Task: estimate the r²SCAN result for Rh1 Sn1 Zr1 (space group P-62m).
Answer: absorption of a small sphere in water (400 to 700 nm) 9.5 μm²/μm³ and absorption of a small sphere in water (700 to 1350 nm) 3.6 μm²/μm³

Task: estimate the r²SCAN result for CuS (space group F-43m).
Answer: absorption of a small sphere in water (400 to 700 nm) 63 μm²/μm³ and absorption of a small sphere in water (700 to 1350 nm) 2.8 μm²/μm³

Q: What does r²SCAN give for Al2 Ni4 Zr3 (space group C2/m)?
A: The absorption of a small sphere in water (400 to 700 nm) is 16 μm²/μm³ and the absorption of a small sphere in water (700 to 1350 nm) is 5.1 μm²/μm³.

Q: What does r²SCAN give for Al1 Y2 (space group Pnma)?
A: The absorption of a small sphere in water (400 to 700 nm) is 18 μm²/μm³ and the absorption of a small sphere in water (700 to 1350 nm) is 5.6 μm²/μm³.

Task: estimate the r²SCAN result for Np2Sb (space group P63/mmc).
Answer: absorption of a small sphere in water (400 to 700 nm) 11 μm²/μm³ and absorption of a small sphere in water (700 to 1350 nm) 4.2 μm²/μm³

Task: estimate the r²SCAN result for Pt3 Rh3 Ru2 (space group Immm).
Answer: absorption of a small sphere in water (400 to 700 nm) 7.0 μm²/μm³ and absorption of a small sphere in water (700 to 1350 nm) 1.4 μm²/μm³

Task: estimate the r²SCAN result for Au1 Cu1 Se3 Te1 (space group P21/m).
Answer: absorption of a small sphere in water (400 to 700 nm) 16 μm²/μm³ and absorption of a small sphere in water (700 to 1350 nm) 3.3 μm²/μm³

Q: What does r²SCAN give for Al1 Au8 (space group I4/mmm)?
A: The absorption of a small sphere in water (400 to 700 nm) is 30 μm²/μm³ and the absorption of a small sphere in water (700 to 1350 nm) is 1.4 μm²/μm³.